DFT results

* SrIn2As2 [R-3m]: r²SCAN+rVV10 (remark: doubtful: it includes the strain energy of another functional's geometry) formation energy -0.79 eV per atom
* Lu4ZrAg5 [P4/mmm]: HISS volume 22.4 Å³ per atom